DFT results

| formula | space group | system | functional | remark | result | measured |
|---|---|---|---|---|---|---|
| LaPdAg2In4 | R-3m, No. 166 | - | r²SCAN+D3(BJ)-ATM | - | mean density of states in a window of roughly ±0.4 eV centred on E_F 0.398 states/eV per atom | - |
| Mn4As6S3 | R3m, No. 160 | Ge_As defect (site 2 of 4), sublattice concentration 1/12 | GGA-PBEsol | - | substitution energy 0.27 eV | - |
| SrMnSb2 | P4/nmm, No. 129 | (100)-oriented surface, thickness t = 4.4 Å | PBEsol+DMFT | not the ground state | theoretical band gap 0.00 eV | - |
| ZrS2Br2 | P-1, No. 2 | sheet, 2-layer slab | r²SCAN+D3(BJ)-ATM | - | theoretical band gap 1.77 eV | - |
| Mg3ZnO4 | P4/nmm | (100) surface, 7.5 Å film | GGA-PBEsol | - | surface energy per unit area 2.14 J/m2 | - |
| η-AuSn4 | Ccce, No. 68 | (010)-oriented surface, thickness t = 17.6 Å | r²SCAN+rVV10+SOC | - | E_vac − E_F 4.21 eV | - |
| Hf3Se4 | C2/m, No. 12 | (110)-oriented surface, thickness t = 13.7 Å | r²SCAN | - | mean density of states in a window of roughly ±0.2 eV centred on E_F 0.459 states/eV per atom | - |
| HfTiMoCo | F-43m, No. 216 | - | r²SCAN | - | mean density of states in a window of roughly ±0.2 eV centred on E_F 0.812 states/eV per atom; average v_F 3.387 10⁵ m/s | - |
| Ga3AlSb4 | Amm2, No. 38 | Te_Sb defect (next to 4 Ga), sublattice concentration 1/16 | AM05 | doubtful: it includes the strain energy of another functional's geometry | substitution energy 0.34 eV | - |
| chalcopyrite CuBSe2 | I-42d | (110) surface, 7.4 Å film | r²SCAN | - | ionization potential (IP) 5.23 eV | - |
| LuCuO2 | P63/mmc, No. 194 | Hf_Lu defect, sublattice concentration 1/8 | HSE | - | theoretical widest band gap in the vicinity of the Fermi level 2.929 eV; theoretical highest occupied to lowest unoccupied eigenvalue gap 0.000 eV | - |
| MgSc4AgZn2 | R-3m, No. 166 | (11-20)-oriented surface, thickness t = 11.9 Å | GGA-PBEsol | - | mean density of states in a window of roughly ±0.2 eV centred on E_F 1.076 states/eV per atom | - |
| ZnCd4Se4S | I-4, No. 82 | - | r²SCAN | - | enthalpy of formation -0.78 eV atom⁻¹ | - |
| Al5Ge | Cmmm | - | EV93 | - | mean density of states in a window of roughly ±0.4 eV centred on E_F 0.404 states/eV per atom | - |
| UCu2Ge2 | I4/mmm, No. 139 | - | HSE | - | theoretical band gap 0.00 eV | band gap = 0 eV (ThCr2Si2 type, a metal, no gap) |
| M-YTaO4 | C2/c, No. 15 | (110)-oriented surface, thickness t = 14.2 Å | HSEsol | - | ionization potential (IP) 6.31 eV | - |